1. monoclinic indium yttrium aluminum nitride (In2YAlN4) in No. 6, point defect Pb_Y, 1 in 4: DFT-PBE (remark: doubtful: it includes the strain energy of another functional's geometry) energy of substitution 4.92 eV
2. cubic gallium yttrium nitride (Ga3YN4) in No. 215, point defect Cd_Y, 1 in 4: DFT-PBEsol energy of substitution 4.68 eV
3. triclinic BiSb3Te6 in No. 1, point defect I_Te (site 3 of 6), 1 in 18: PBE+D3(BJ) energy of substitution -0.15 eV
4. Li2MgBi in P4/mmm, In substituting for Bi, 1 in 8: r2SCAN+rVV10 (remark: doubtful) energy of substitution 1.05 eV
5. orthorhombic SbSBr in No. 62, point defect Te_Br, 1 in 8: PBE+D3(BJ) energy of substitution 2.03 eV
6. orthorhombic MgSiN2 in No. 33, point defect Ga_Si, 1 in 8: DFT-PBEsol energy of substitution 4.25 eV
7. trigonal Mg4GeSiO8 in No. 156, point defect Li_Mg (site 2 of 2), 1 in 8: DFT-PBE energy of substitution 4.04 eV
8. hexagonal antiperovskite NaBa3N, point defect O_N, 1 in 6: MACE-MPA-0 (machine-learned potential) energy of substitution -3.64 eV
9. rock salt YN, point defect Hf_Y, 1 in 16: PET-OMAD-S+D3(BJ) (machine-learned potential) energy of substitution -0.66 eV
10. Li3PSeS3 in Cm, Cl substituting for Se, 1 in 8: DFT (LDA) energy of substitution -0.65 eV
11. monoclinic barium thorium telluride (BaThTe4) in No. 12, point defect S_Te (next to 1 Te), 1 in 24: SevenNet-l3i5 (machine-learned potential) energy of substitution -0.34 eV
12. V2AlC MAX phase, point defect Ga_Al, 1 in 8: optB88-vdW (remark: doubtful: it includes the strain energy of another functional's geometry) energy of substitution 0.07 eV